Computed values

With transition-state theory on HSE06-D3(BJ)//r²SCAN+rVV10, we obtain for the reaction O-H* + Ru(acac)2(CO)2 → O-Ru(acac)(CO)2* + Hacac (Ru(acac)2(CO)2 = bis(acetylacetonato)dicarbonylruthenium) at a full inhibitor layer of bis(dimethylamino)dimethylsilane (bound by SiMe2(NMe2)2 + H* → SiC4H12N* + C2H7N; 2.1 per nm²) on amorphous SiO2 surface bearing 4.1 OH groups per nm² (1.45 nm² supercell, gas pressure 10 Pa) (remark: not checked against measurements; a structure isn't fully relaxed; from a constrained structure, not a true saddle; one patch of a glass that a learned potential made; the slab has a lower form; the top may be a constrained point on the way into the layer; with estimated vibrations) a log10 of the rate constant of the reaction from the adsorbed state in s⁻¹ (250 °C) of -13.5.
Calculations on the reaction HfCp2Me2 → Hf(C5H5)2Me* + Me* (HfCp2Me2 = bis(cyclopentadienyl)dimethylhafnium) on amorphous HfO2 surface bearing 6.7 OH groups per nm² (1.19 nm² supercell, gas pressure 10 Pa) with transition-state theory on optB88-vdW//r²SCAN+rVV10 (remark: r2SCAN+rVV10 missed its lab check on sticking probabilities; a lower path may exist; one patch of a glass that a learned potential made; with estimated vibrations) yield a log10 of the rate constant of the reaction from the adsorbed state in s⁻¹ (250 °C) of -2.3.
With transition-state theory on rev-vdW-DF2//r²SCAN+rVV10, we obtain for the reaction HfCp(NMe2)3 → Hf(C5H5)(NMe2)2* + NMe2* (HfCp(NMe2)3 = (cyclopentadienyl)tris(dimethylamido)hafnium) at a full inhibitor layer of butyl(dimethylamino)dimethylsilane (bound by SiMe2(nBu)(NMe2) → SiC8H20N* + ½ H2; 2.0 per nm²) on clean (110) facet of W (1.48 nm² supercell, gas pressure 10 Pa) (remark: not checked against measurements; from a constrained structure, not a true saddle; with estimated vibrations) a log10 of the rate constant of the reaction from the adsorbed state in s⁻¹ (250 °C) of -34.2.
Calculations on the reaction HfCp(NMe2)3 → Hf(C5H5)(NMe2)2* + NMe2* (HfCp(NMe2)3 = (cyclopentadienyl)tris(dimethylamido)hafnium) at a full inhibitor layer of ethanol (bound by EtOH → C2H5O* + ½ H2; 5.7 per nm²) on clean (0001) facet of Ru (1.57 nm² supercell, gas pressure 10 Pa) with transition-state theory on optB88-vdW//r²SCAN+rVV10 (remark: not checked against measurements; an unconfirmed saddle; includes a rearrangement of the surface; the inhibitors move aside, over an unknown barrier; with estimated vibrations) yield a log10 of the rate constant of the reaction from the adsorbed state in s⁻¹ (250 °C) of -7.4.
Calculations on the reaction O-[C4H12NSi]* + MoCl5 → O-MoCl4* + [C4H12NSi]Cl* at a full inhibitor layer of bis(dimethylamino)dimethylsilane (bound by SiMe2(NMe2)2 + H* → SiC4H12N* + C2H7N; 2.0 per nm²) on amorphous TiO2 surface bearing 4.1 OH groups per nm² (1.46 nm² supercell, gas pressure 10 Pa) with transition-state theory on HSE06-D3(BJ)//r²SCAN+rVV10 (remark: not checked against measurements; its electronic state is in doubt; one patch of a glass that a learned potential made; the adsorbed precursor is ionized, so this holds only at about one per cell; with estimated vibrations) yield a log10 of the rate constant of the reaction from the adsorbed state in s⁻¹ (400 °C) of 7.1.
Calculations on the reaction Mo(CO)6 → Mo(CO)5* + CO at a full inhibitor layer of methanesulfonic acid (bound by MeSO3H + OH* → CH3SO3* + H2O; 3.6 per nm²), less one molecule per cell, on amorphous Al2O3 with 7.2 OH per nm² (1.11 nm² cell, gas at 10 Pa) with transition-state theory on rev-vdW-DF2//r²SCAN+rVV10 (remark: not checked against measurements; from a constrained structure, not a true saddle; one patch of a glass that a learned potential made; the slab has a lower form; with estimated vibrations) yield a log10 of the rate constant of the reaction from the adsorbed state in s⁻¹ (250 °C) of -5.5.
Calculations on the reaction [CHO2]* + Ru(EtCp)2 → EtCp* + [CHO2]Ru(EtCp) (Ru(EtCp)2 = bis(ethylcyclopentadienyl)ruthenium) at a full inhibitor layer of HCOOH (bound by HCOOH + NH2* → CHO2* + NH3; 4.3 per nm²), less one molecule per cell, on amorphous Si3N4 with 4.3 NH2 and 4.3 NH per nm² (1.16 nm² cell, gas at 10 Pa) with transition-state theory on ωB97M-V//r²SCAN+rVV10 (remark: not checked against measurements; a higher saddle may lie on the way; crowded by its periodic images; from a constrained structure, not a true saddle; its edge-sharing tetrahedra may be unusually reactive; one patch of a glass that a learned potential made; the slab has a lower form; with estimated vibrations) yield a log10 of the rate constant of the reaction from the adsorbed state in s⁻¹ (250 °C) of -29.2.
With transition-state theory on rev-vdW-DF2//r²SCAN+rVV10, we obtain for the reaction Hf(NMe2)4 → Hf(NMe2)3* + NMe2* (Hf(NMe2)4 = tetrakis(dimethylamido)hafnium) at a full inhibitor layer of ethanol (bound by EtOH → C2H5O* + ½ H2; 4.7 per nm²) on bare Cu(111) (1.48 nm² cell, gas at 10 Pa) (remark: not checked against measurements; from a constrained structure, not a true saddle; includes a rearrangement of the surface; the inhibitors move aside, over an unknown barrier; with estimated vibrations) a log10 of the rate constant of the reaction from the adsorbed state in s⁻¹ (250 °C) of -3.7.
With transition-state theory on HSE06-D3(BJ)//r²SCAN+rVV10, we obtain for the reaction Si-H* + SiMe3(NMe2) → Si-SiMe3* + HNMe2 (SiMe3(NMe2) = (dimethylamino)trimethylsilane) on Si0.5Ge0.5(100)-(2×1), with one H on each dimer atom (1.22 nm² cell, gas at 10 Pa) (remark: r2SCAN+rVV10 missed its lab check on sticking probabilities; one random arrangement of the alloy; with estimated vibrations) a log10 of the rate constant of the reaction from the adsorbed state in s⁻¹ (250 °C) of -1.3.
With transition-state theory on rev-vdW-DF2//r²SCAN+rVV10, we obtain for the reaction H2 → H* + H* on clean (110) facet of Mo (1.12 nm² supercell, gas pressure 10 Pa) (remark: r2SCAN+rVV10 missed its lab check on barriers) a log10 of the rate constant of the reaction from the adsorbed state in s⁻¹ (250 °C) of 12.9, a log10 of the reverse rate constant in s⁻¹ (250 °C) of 4.1 and a log10 of the reaction probability per collision (250 °C) of 0.0.
Calculations on the reaction [C2H3O2]* + Hf(NMe2)4 → NMe2* + [C2H3O2]Hf(NMe2)3 (Hf(NMe2)4 = tetrakis(dimethylamido)hafnium) at a full inhibitor layer of acetic acid (bound by AcOH + OH* → C2H3O2* + H2O; 3.4 per nm²) on OH-terminated a-WO3 (4.1 OH/nm²) as a model for tungsten native oxide (1.46 nm² supercell, gas pressure 10 Pa) with transition-state theory on rev-vdW-DF2//r²SCAN+rVV10 (remark: not checked against measurements; from a constrained structure, not a true saddle; may be too low, as electrons probably enter the slab's coarsely sampled conduction band; one patch of a glass that a learned potential made; with estimated vibrations) yield a log10 of the rate constant of the reaction from the adsorbed state in s⁻¹ (250 °C) of -5.8.
With transition-state theory on rev-vdW-DF2//r²SCAN+rVV10, we obtain for the reaction Ru(CO)3(tmm·H)* + H2 → RuH(CO)3* + tmm·H2 on O-Ru(CO)3(tmm·H)* on amorphous Ta2O5 (4.7 OH nm⁻²) formed by chemisorption of Ru(tmm)(CO)3 at a surface O-H site (1.27 nm² supercell, gas pressure 10 Pa) (remark: not checked against measurements; one patch of a glass that a learned potential made; the slab has a lower form; with estimated vibrations) a log10 of the rate constant of the reaction from the adsorbed state in s⁻¹ (250 °C) of -2.3.